Within r2SCAN+D3(BJ), ZrCdRbCsO4 (space group I-4) is found to have a static permittivity of 12.3.

Measurements on unstrained Li2O (Fm-3m) find a static permittivity of 8.8 (polycrystal, 298 K). Within DFT (r2SCAN), Li2O (space group Pnma) (+2.4% biaxial strain in the (001) plane, other dimensions held) is found to have a static permittivity of 16.7.

Within DFT (PBEsol), Y2Se3 (space group R-3c) is found to have a static permittivity of 17.7.

Within DFT (PBEsol), ordered KBaAs0.75P0.25 (space group P-43m) (remark: doubtful) is found to have a static permittivity of 10.6.